Simulation summary

NbN (niobium nitride) (P6̄2m, hexagonal) / PET-OMAD-S (machine-learned potential) / total energy with respect to the WC structure type: 57.95 meV per atom
VN (vanadium nitride) (P6₃mc, hexagonal) / r²SCAN (remark: doubtful: it includes the strain energy of another functional's geometry) / total energy with respect to the WC structure type: 385.3 meV per atom
MoP (molybdenum phosphide) (P6₃/mmc, hexagonal), started as wurtzite / TPSS (remark: doubtful: it includes the strain energy of another functional's geometry) / total energy with respect to the WC structure type: 704.2 meV per atom